Simulation summary

Y$_{2}$CSe (10$\bar{1}$4) (space group #166), top layer Y, then CSe
functional: r2SCAN meta-GGA
Y surface-atom displacement along the outward normal, referenced to the slab center: -0.15 Å

thallium chloride TlCl$_{2}$ (space group #88), (112) face, top layer Cl, then 2 Cl
functional: r2SCAN+rVV10
Cl surface-atom displacement along the outward normal, referenced to the slab center: 0.02 Å

europium nickel arsenide EuNi$_{5}$As$_{3}$ (space group #63), (010) face, top layer 2 Ni, then Eu
functional: r2SCAN meta-GGA
Ni surface-atom displacement along the outward normal, referenced to the slab center: -0.17 Å

Ni (100) (space group #225), top layer Ni, then Ni
functional: r2SCAN meta-GGA
Ni surface-atom displacement along the outward normal, referenced to the slab center: -0.06 Å

C15 HoIr$_{2}$ (100), top layer a half-occupied layer of Ir, then Ho
functional: r2SCAN meta-GGA
Ir surface-atom displacement along the outward normal, referenced to the slab center: -0.18 Å

orthorhombic perovskite SrRuO$_{3}$ (001), top layer 2 O, then O
functional: r2SCAN meta-GGA
O surface-atom displacement along the outward normal, referenced to the slab center: -0.19 Å

SrAg4Sb2 (space group R-3m), (10-14) surface, ending in Ag over Ag and SrSb2
functional: r2SCAN meta-GGA
Ag surface-atom displacement along the outward normal, referenced to the slab center: -0.46 Å

Heusler Rh$_{2}$MnGe (100) (space group #225), top layer a half-occupied layer of MnGe, then 2 Rh
functional: r2SCAN meta-GGA
Mn surface-atom displacement along the outward normal, referenced to the slab center: -0.03 Å
Ge surface-atom displacement along the outward normal, referenced to the slab center: -0.27 Å

cobalt aluminum silicide Co$_{3}$Al$_{2}$Si$_{3}$ (space group #2), (10$\bar{1}$) face, top layer CoAl, then Si
functional: r2SCAN meta-GGA
Al surface-atom displacement along the outward normal, referenced to the slab center: -0.11 Å
Co surface-atom displacement along the outward normal, referenced to the slab center: -0.59 Å

beta-HfMo$_{2}$O$_{8}$ (110), top layer O, then a half-occupied layer of Mo, O, O, 2 O and MoO
functional: r2SCAN meta-GGA
O surface-atom displacement along the outward normal, referenced to the slab center: -0.54 Å

intermetallic HfTi$_{2}$Mn (001) (space group #71), top layer Ti, then HfMn
functional: r2SCAN meta-GGA
Ti surface-atom displacement along the outward normal, referenced to the slab center: -0.24 Å

L10 NiPt (101) (space group #123), top layer NiPt, then NiPt
functional: r2SCAN meta-GGA
Ni surface-atom displacement along the outward normal, referenced to the slab center: -0.01 Å
Pt surface-atom displacement along the outward normal, referenced to the slab center: -0.01 Å

intermetallic NdAuAl (101) (space group #62), top layer Nd, then NdAu
functional: r2SCAN meta-GGA
Nd surface-atom displacement along the outward normal, referenced to the slab center: -0.10 Å

intermetallic GdRh$_{2}$ (311) (space group #227), top layer a half-occupied layer of Rh, then Gd
functional: r2SCAN meta-GGA
Rh surface-atom displacement along the outward normal, referenced to the slab center: -0.29 Å

cerium nitride CeN (space group #225), (111) face, top layer a half-occupied layer of Ce, then N
functional: r2SCAN meta-GGA
Ce surface-atom displacement along the outward normal, referenced to the slab center: -0.21 Å

Ge$_{5}$Se$_{6}$ (001) (space group #12), top layer a half-occupied layer of Ge, then 3 Se
functional: r2SCAN meta-GGA
Ge surface-atom displacement along the outward normal, referenced to the slab center: -0.22 Å

titanium germanide TiGe$_{2}$ (space group #180), (0001) face, top layer TiGe$_{2}$, then TiGe$_{2}$
functional: r2SCAN meta-GGA
Ti surface-atom displacement along the outward normal, referenced to the slab center: -0.07 Å
Ge surface-atom displacement along the outward normal, referenced to the slab center: 0.06 Å

ordered HgSe$_{0.75}$S$_{0.25}$ (010) (space group #31), top layer Hg$_{2}$SeS, then Hg$_{2}$Se$_{2}$
functional: r2SCAN+rVV10
Hg surface-atom displacement along the outward normal, referenced to the slab center: -0.68 Å
S surface-atom displacement along the outward normal, referenced to the slab center: 0.18 Å
Se surface-atom displacement along the outward normal, referenced to the slab center: 0.29 Å

K4OBr2 (space group I4/mmm), (110) surface, ending in half a plane of K over K2OBr2
functional: r2SCAN+rVV10
K surface-atom displacement along the outward normal, referenced to the slab center: -0.35 Å

scandium tantalum carbide ScTa$_{4}$C$_{4}$ (space group #87), (110) face, top layer a half-occupied layer of Sc, then TaC
functional: r2SCAN meta-GGA
Sc surface-atom displacement along the outward normal, referenced to the slab center: -0.02 Å

intermetallic Sc$_{4}$NiPt$_{2}$Zn (11$\bar{2}$0) (space group #166), top layer Sc$_{4}$NiPt$_{2}$Zn, then Sc$_{4}$NiPt$_{2}$Zn
functional: r2SCAN meta-GGA
Sc surface-atom displacement along the outward normal, referenced to the slab center: 0.06 Å
Pt surface-atom displacement along the outward normal, referenced to the slab center: -0.27 Å
Zn surface-atom displacement along the outward normal, referenced to the slab center: 0.05 Å
Ni surface-atom displacement along the outward normal, referenced to the slab center: -0.35 Å

Ti2CN (space group R-3m), (10-14) surface, ending in Ti2CN over Ti2CN
functional: r2SCAN meta-GGA
Ti surface-atom displacement along the outward normal, referenced to the slab center: -0.11 Å
N surface-atom displacement along the outward normal, referenced to the slab center: 0.00 Å
C surface-atom displacement along the outward normal, referenced to the slab center: 0.04 Å

copper magnesium tin telluride Cu$_{2}$MgSnTe$_{4}$ (space group #111), (001) face, top layer a half-occupied layer of Cu, then 2 Te
functional: r2SCAN+rVV10
Cu surface-atom displacement along the outward normal, referenced to the slab center: -1.35 Å

ZnB9N(0001) surface (space group R-3m), top layer Zn, then 3 B
functional: r2SCAN meta-GGA
Zn surface-atom displacement along the outward normal, referenced to the slab center: -0.14 Å

TaNb5Sb2 (space group P-4m2), (001) surface, ending in half a plane of Nb over Nb2Sb
functional: r2SCAN meta-GGA
Nb surface-atom displacement along the outward normal, referenced to the slab center: -0.17 Å

lanthanum tantalum oxide LaTaO$_{4}$ (space group #15), (11$\bar{1}$) face, top layer O, then La
functional: r2SCAN meta-GGA
O surface-atom displacement along the outward normal, referenced to the slab center: 0.00 Å

ferropseudobrookite (FeTi$_{2}$O$_{5}$), (100) face, top layer a half-occupied layer of FeTi$_{2}$O$_{5}$, then FeTi$_{2}$O$_{5}$
functional: r2SCAN+U
Fe surface-atom displacement along the outward normal, referenced to the slab center: -0.12 Å
Ti surface-atom displacement along the outward normal, referenced to the slab center: -0.12 Å

NbSiP (101) (space group #129), top layer P, then Si
functional: r2SCAN meta-GGA
P surface-atom displacement along the outward normal, referenced to the slab center: -0.25 Å

intermetallic ScMnFe (001) (space group #74), top layer a half-occupied layer of Mn, then Sc
functional: r2SCAN meta-GGA
Mn surface-atom displacement along the outward normal, referenced to the slab center: 0.01 Å

AgCoS2 (space group R-3m), (01-15) surface, ending in half a plane of Ag over S
functional: r2SCAN meta-GGA
Ag surface-atom displacement along the outward normal, referenced to the slab center: -0.89 Å

rocksaline MgMoN$_{2}$ (10$\bar{1}$1), top layer a half-occupied layer of Mg, then Mo
functional: r2SCAN meta-GGA
Mg surface-atom displacement along the outward normal, referenced to the slab center: -0.09 Å

wurtzite-derived Mg$_{2}$PN$_{3}$ (110), top layer N, then MgPN
functional: r2SCAN meta-GGA
N surface-atom displacement along the outward normal, referenced to the slab center: -0.10 Å